First-principles data

At the LDA level, a thin (100)-oriented layer of GaPd2Y (~7 Å thick, outermost Ga replaced by In) shows a calculated VBM–CBM gap of 0.00 eV.

According to r2SCAN, ordered Hf0.5Ti0.5Se1.75Te0.25 (space group Pm) has an electronic density of states near the Fermi level (within about 0.4 eV) of 0.275 states/eV per atom.

According to HISS, a (110)-oriented surface of In4Ni3 (space group C2/m) (11.6 Å thin film) (remark: doubtful: it includes the strain energy of another functional's geometry) has a surface formation energy of 1.20 J/m2.

According to PBEsol, a neutral Ge monovacancy (site 2 of 4) in Ge2Si5 (space group Cm) (supercell of 42 atoms, under silicon-rich conditions) (remark: doubtful: it relaxed to a cell whose proportions differ from the given one's by over 8%) has a formation energy E_f of 2.76 eV.

According to LDA, a (010)-oriented surface of ordered Mg0.5Cd0.5Te (space group C2/m) (4.2 Å thin film) has a surface formation energy of 0.47 J/m2.

At the HISS+SOC level, the (010) surface of HfSn2GeO8 (space group Cmmm) (10.0 Å film) shows a calculated VBM–CBM gap of 4.02 eV.

At the r2SCAN level, a neutral Pt monovacancy in Ni3PtCoFe3 (space group Fmmm) (32-atom supercell, elemental reference states) shows a formation energy E_f of 2.49 eV.

At the r2SCAN level, Au replacing Pd in Ni4PdTi (space group F-43m) (sublattice concentration 1/4) shows a substitution energy of -0.01 eV.

According to r2SCAN+rVV10, a (11-20)-oriented surface of In3NiPd (space group P-3m1) (8.9 Å thin film) has an electronic density of states near the Fermi level (within about 0.2 eV) of 0.410 states/eV per atom.

At the PBEsol level, a neutral Te monovacancy (next to 2 Cd and 2 Pb) in Cd5PbS3Te3 (space group Cm) (36-atom supercell, elemental reference states) shows a formation energy E_f of 0.91 eV.

At the PBEsol level, a neutral Cl monovacancy (2-fold site) in MgKCl3 (space group P4/mbm) (40-atom supercell, elemental reference states) shows a formation energy E_f of 4.41 eV.

At the HSE06 level, a (100)-oriented surface of Zn4PdPt (space group C2/m) (8.1 Å thin film) shows a workfunction of 3.75 eV.

According to r2SCAN, neutral Cu at an interstitial site in Hg6BeTe7 (space group R3) (supercell size: 28 atoms) has a largest displacement of a host atom of 0.265 Å.

According to r2SCAN+D3(BJ), a neutral Ta monovacancy (site 1 of 2) in Ta2SnPtSe8 (space group P3m1) (36-atom supercell, elemental reference states) has a formation energy E_f of 3.38 eV.

At the r2SCAN level, InGa2BNP3 (space group P1) shows a calculated VBM–CBM gap of 0.70 eV.

At the PBEsol level, a (11-20)-oriented surface of RhKSe2 (space group R-3m) (5.8 Å thin film) shows a surface formation energy of 0.71 J/m2.

At the HISS level, a (100)-oriented surface of BaH2TeO2F4 (space group Pmn21) (4.1 Å thin film) shows an electron affinity of 1.06 eV.

According to PBEsol+DMFT, Zr3Fe3NiGe2 (space group P31m) has a max. long-lived d moment (PM state) of 1.402 μ_B and a largest instantaneous d-shell magnetic moment of 2.211 μ_B.

According to optB88-vdW, WGe2 (space group I4/mmm) has an electronic density of states near the Fermi level (within about 0.4 eV) of 0.268 states/eV per atom.

At the LDA level, a (100)-oriented surface of AgCaSr (space group I4mm) (7.6 Å thin film) (remark: doubtful: the cells may differ in a second way, such as a distortion that only some of them made, so their differences needn't come from the stated change) shows a workfunction of 2.04 eV.

According to LDA, the (11-20) surface of LuPtP (space group P-6m2) (10.1 Å film) has a calculated VBM–CBM gap of 0.00 eV.

At the r2SCAN+D3(BJ)-ATM level, a neutral F monovacancy (site 1 of 3) in SnCsF3 (space group Pnma) (40-atom supercell, elemental reference states) (remark: doubtful: it includes the strain energy of another functional's geometry) shows a formation energy E_f of 5.30 eV.

At the MACE-MPA-0 (machine-learned potential) level, Zr2CoNiSb2 (space group I-42d) shows an isotropic shear modulus μ (Hill approximation) of 89.91 GPa, an aggregate Young's modulus Y (VRH) of 228.5 GPa, a c11 of 301.6 GPa, a c12 of 97.08 GPa, a c13 of 98.29 GPa and a c33 of 304.7 GPa.

According to HSE06, a (11-20)-oriented surface of NbTiC (space group R3m) (4.6 Å thin film) has a workfunction of 3.18 eV.